1. MoV2C in Cmcm: PBEsol density of electronic states g(E) within roughly 0.2 eV on either side of the Fermi level 0.512 states/eV per atom
2. orthorhombic K₃NbSe₂Te₂ in Fmm2: TM m_e* 0.96 m0
3. tetragonal Mg₃Lu₄Ga in P4/mmm: r²SCAN ρ_calc 7.186 g cm⁻³, avg. NN distance r_NN 3.139 Å, a-axis length 3.644 Å, c-axis lattice parameter 14.66 Å, Lu-site bond length averaged over the 14 nearest neighbours 3.372 Å
4. rhombohedral HfSeH₂ in R3m: r²SCAN (remark: doubtful) m_h* (harmonic average over directions) 0.918 m0